Ni4Co2AuIn3 [Pm, monoclinic], (001) plane strained biaxially by -0.75%
functional: DFT-r2SCAN
net magnetic moment μ: 0.46 μB/atom

Mn3FeCo2Ni6 [Pmm2], on the lattice of Mn3FePt2Ni6
functional: DFT-r2SCAN
net magnetic moment μ: 1.87 μB/atom

Co5AlCu [I4mm, tetragonal], (001) plane strained biaxially by +1.6%
functional: EV93
net magnetic moment μ: 1.01 μB/atom

Fe2NiIrGe8 [Immm, orthorhombic]
functional: DFT-HSE06
net magnetic moment μ: 0.15 μB/atom

Pt4CoNi [P4/nmm], +1.5% shear strain between [110] and [001]
functional: DFT-PBEsol
net magnetic moment μ: 0.68 μB/atom

Sr2CuF6 [Cmce, orthorhombic]
functional: DFT-r2SCAN
net magnetic moment μ: 0.11 μB/atom

Ru2PtMn [Pmmm, orthorhombic]
functional: DFT-HSE06
net magnetic moment μ: 0.00 μB/atom

TiAlO3 [Pnma, orthorhombic], uniaxial strain ∥ [010]: +3%
functional: DFT-HSE06
net magnetic moment μ: 0.20 μB/atom

PuTl3 [Pm-3m]
functional: DFT-r2SCAN
net magnetic moment μ: 0.00 μB/atom

FeCu3 [I4/mmm, tetragonal]
functional: DFT-HSE06
net magnetic moment μ: 0.86 μB/atom

PuRhGa [P-62m, hexagonal]
functional: DFT-HSE06
remark: not the ground state
net magnetic moment μ: 1.76 μB/atom

Pb2FeBiO6 [Fm-3m, cubic]
functional: LDA+U
net magnetic moment μ: 0.50 μB/atom

C14H24N2NiO15P4 [C2/c, monoclinic], (001) plane strained biaxially by -2%
functional: N12-SX
net magnetic moment μ: 0.03 μB/atom

L12 USn3
functional: PBEsol+SOC
remark: not the ground state; doubtful
net magnetic moment μ: 0.22 μB/atom

C16Co2F24Se8 [P-1, triclinic]
functional: PBEsol+SOC
net magnetic moment μ: 0.04 μB/atom

HfTiZr4Ga4 [P4/m, tetragonal]
functional: rVV10
net magnetic moment μ: 0.16 μB/atom